First-principles data

## NiPdAuZn3 (space group I4/mmm)
HISS results
calculated band gap: 0.00 eV

## Mo2WZrS6Te2 (space group Cm, monoclinic)
DFT-r2SCAN results
remark: doubtful: it includes the strain energy of another functional's geometry
formation energy: -0.87 eV per atom

## Ra2AuO3 (010) (space group Immm, orthorhombic), 8.9-Å-thick slab
DFT-PBEsol results
surface energy: 0.40 J/m²

## Nb2Fe3Co (space group R-3m, rhombohedral), Co-site Mn (Mn_Co), 1 in every 4 substituted
DFT-HSE06 results
density of states within about 0.4 eV of the Fermi level: 0.588 states/eV per atom
spin polarisation near the Fermi level: 51.75 %
net spin moment of the cell: 41.47 μB
largest spin moment on one atom: 3.660 μB

## MgLa2Ir4Si3 (space group C222), Ru substituting for Ir (site 2 of 3), 1 in 12
DFT-r2SCAN results
substitution energy: 0.39 eV

## PdCuZnAl (space group P4mm), (110) surface, 12.9 Å film
r²SCAN+D3(BJ) results
surface energy: 1.70 J/m²

## Cd2BiSbAs2O10 (space group P1, triclinic)
DFT-PBEsol results
onset of strong absorption (10 per μm): 3.550 eV
reflectance at 589 nm: 15.95 %
refractive index at 589 nm: 2.330
extinction coefficient at 589 nm: 0.000
refractive index at 193 nm: 1.840
extinction coefficient at 193 nm: 1.135

## MoPd2Si3 (space group Pmc21)
DFT-r2SCAN results
lattice constant a: 3.425 Å
lattice constant b: 9.253 Å
lattice constant c: 5.524 Å
density: 7.455 g/cm³
mean distance to the nearest neighbour: 2.448 Å
shortest distance between two atoms: 2.402 Å

## Pt4S2Se5Te (space group P3m1), neutral S vacancy (site 1 of 2), 36-atom cell, from the pure elements
rVV10 results
formation energy: 1.72 eV

## hexagonal Sb2Te (space group P-3m1, trigonal), Te-site Br (Br_Te) (3-fold site), 1 in every 12 substituted
rVV10 results
density of states within about 0.4 eV of the Fermi level: 0.349 states/eV per atom

## CoSeBr (space group C2/m, monoclinic)
DFT-HSE06 results
calculated band gap: 1.83 eV

## Ir2PdSn4 (10-11) (space group R-3m, rhombohedral), 10.8-Å-thick slab
DFT-HSE06 results
remark: doubtful: it includes the strain energy of another functional's geometry
surface energy: 1.02 J/m²

## β-cobalt aluminide, Al-site Cd (Cd_Al), 1 in every 16 substituted
r²SCAN+SOC results
substitution energy: 2.69 eV

## A-site-ordered perovskite CaPd3V4O12, vanadium-site Ta (Ta_V), 1 in every 8 substituted
DFT-r2SCAN results
density of states within about 0.4 eV of the Fermi level: 0.363 states/eV per atom
spin polarisation near the Fermi level: 83.65 %
net spin moment of the cell: 8 μB
largest spin moment on one atom: 1.093 μB

## Sr6Sb3O2 (101) (space group I4/mmm, tetragonal), 4.9-Å-thick slab
MACE-MPA-0 (machine-learned potential) results
surface energy: 0.56 J/m²

## Mg3Ni2PdGa3 (space group P-6, hexagonal)
r²SCAN-L results
volume: 15.0 Å³ per atom

## LaCuW2O8 (space group P-1, triclinic), O-site P (P_O) (site 7 of 8), 1 in every 16 substituted
DFT-PBEsol results
calculated gap between filled and empty levels: 0.251 eV

## PdN2O6, neutral vacant N site (Va_N) in a sheet, 36-site supercell
SCAN results
remark: doubtful
ionization energy: 7.38 eV

## MgScInS4 (space group Imma, orthorhombic)
DFT-HSE06 results
lattice constant a: 7.524 Å
lattice constant b: 7.564 Å
lattice constant c: 10.71 Å

## scheelite-type yttrium orthovanadate, Y-site Pb (Pb_Y), 1 in every 8 substituted
DFT-r2SCAN results
remark: doubtful: it includes the strain energy of another functional's geometry
substitution energy: 8.40 eV

## BaYB12 (space group P4/mmm, tetragonal), B-site O (O_B) (site 1 of 3), 1 in every 24 substituted
r²SCAN+rVV10 results
remark: doubtful: it includes the strain energy of another functional's geometry
substitution energy: -0.50 eV

## Ti4TaC4 (space group I4/m, tetragonal), neutral native C interstitial (C_i), 36-site supercell
DFT-PBEsol results
density of states within about 0.4 eV of the Fermi level: 0.303 states/eV per atom

## TiMn2S6, neutral S vacancy (next to 3 Mn) in a sheet, 27-atom cell
DFT-PBEsol results
work function: 5.63 eV

## In5Te2SeS2 (11-20) (space group R-3m, rhombohedral), 8.3-Å-thick slab
rev-vdW-DF2 results
calculated band gap: 0.00 eV

## NiFe, (110)-oriented film, slab thickness ca. 10 Å, Miller indices {110} in the underlying cubic lattice, Mo substitution at the outermost Fe positions
DFT-r2SCAN results
remark: doubtful
work function: 4.00 eV

## BeZnS2 (010) (space group Pmn2_1, orthorhombic), 14.5-Å-thick slab
rev-vdW-DF2+U results
ionization energy: 6.29 eV

## Sc3InGa2N6 (space group Amm2, orthorhombic), neutral vacant Sc site (Va_Sc) (site 1 of 3), 24-site supercell
DFT-HSE06 results
calculated widest gap near the Fermi level: 2.486 eV
calculated gap between filled and empty levels: 0.000 eV

## ordered Cd0.6Zn0.4S, (100)-oriented film, slab thickness ca. 8 Å, Miller indices {110} in the underlying cubic lattice, Se substitution at the outermost S positions
DFT-PBEsol results
mean distance to the nearest neighbour: 2.380 Å
height between the outermost atoms: 6.746 Å
distance from a replaced site to the nearest atom of the rest of the film: 2.363 Å

## CoPt3 (11-20) (space group R-3m, rhombohedral), 8.2-Å-thick slab
DFT-r2SCAN results
calculated band gap: 0.00 eV

## MgHfZrAg (110) (space group P4mm, tetragonal), 6.7-Å-thick slab
DFT-PBEsol results
work function: 3.77 eV

## Sc4RuZn (110) (space group P4/mmm, tetragonal), 9.1-Å-thick slab
optB88-vdW results
work function: 3.02 eV

## ScGeBiTe4 (space group R3m, rhombohedral), 2D sheet, 1-layer-thick film
rev-vdW-DF2 results
formation energy: -0.48 eV per atom